melt-quenched amorphous InGaZnO₄ (quench rate 270 K/ps), O atom (bonded to 2 In and 2 Zn; 2.89 Å from the defect) at an O vacancy holding two H (charge +2; as one H on metal and a hydroxyl; the missing O was bonded to 2 Ga and 1 Zn; nearest metals Ga at 1.8 Å, Zn at 1.9 Å, Ga at 2.4 Å, In at 2.8 Å and Zn at 3.6 Å); r2SCAN (remark: such values missed their lab check; a learned potential made the glass; includes a lasting rearrangement of the glass); nuclear quadrupole coupling constant C_Q of ¹⁷O 1.36 MHz; asymmetry η_Q of the quadrupole coupling tensor 0.68